First-principles data

bixbyite yttria, Al substitutional on Y neighboring an Al substitutional on Y, charge +1, spin 1/2, on the Y site with 6 O at a mean 2.28 Å and the Y site with 6 O at a mean 2.28 Å, about C1 symmetry, nucleus: Y with 6 O at 2.22 to 2.38 Å, 4.68 Å from the atom with the most spin
functional: DD-PBE0 on HSE06 geometries
remark: a lower, rearranged state exists; the isotropic part lacks core polarization
isotropic ⁸⁹Y hyperfine coupling a: -1.85 MHz
axial ⁸⁹Y hyperfine coupling b (A∥ = a + 2b): -0.79 MHz

monoclinic HfO2 (P21/c), Si on Hf's site next to Y on Hf's site, charge 0, spin 1/2, about C1 symmetry, nucleus: Y with 7 O at 2.14 to 2.77 Å, part of the defect, 4.58 Å from the atom with the most spin
functional: DD-PBE0 on HSE06 geometries
remark: a lower, rearranged state exists; the isotropic part lacks core polarization
isotropic ⁸⁹Y hyperfine coupling a: -2.84 MHz
axial ⁸⁹Y hyperfine coupling b (A∥ = a + 2b): -0.76 MHz